At the vdW-DF-cx level, Li2 Mg1 O4 Ru1 [P2/m, No. 10] shows a maximum site-projected spin moment of 1.381 Bohr magnetons.

At the GGA-PBEsol level, the Cr2 O3 (010) surface [Immm, No. 71] (thickness t = 7.7 Å) (remark: not the ground state) shows a maximum site-projected spin moment of 2.884 Bohr magnetons.